Calculated properties

HLE17 predicts that MgCd2HgTe4 (space group I-42m) has a hole eff. mass (directional harmonic avg.) of 0.296 m₀. DFT (LDA) gives ScTl2InCl6 (space group R3) an electron effective mass of 1.26 m₀. DFT-PBEsol gives GaAlAsSb (space group P3m1) (at p = 2 GPa) a theoretical direct gap Eg,dir of 0.336 eV. DFT-r2SCAN gives PbGe2S2Se (space group Cmc21) (remark: without LO-TO splitting) a maximum zone-center phonon frequency (no LO-TO splitting) of 304 1/cm. r2SCAN+rVV10 predicts that ThSe2Cl2 (space group C2/m) (remark: doubtful: it includes the strain energy of another functional's geometry) has a formation energy from the elements of -1.89 eV/atom. DFT-r2SCAN gives Ti2VPd (space group P42/mmc) (remark: without LO-TO splitting) a maximum zone-center phonon frequency (no LO-TO splitting) of 328 1/cm. PET-MAD-S 1.6 (machine-learned potential) predicts that Pb2Zn4S5Se (space group R3m) (using the Hg2Zn4S5Se cell parameters) (remark: without LO-TO splitting) has a maximum zone-center phonon frequency (no LO-TO splitting) of 382 1/cm. SCAN gives hexagonal lithium phosphide (space group P63/mmc) a hole eff. mass (directional harmonic avg.) of 0.667 m₀.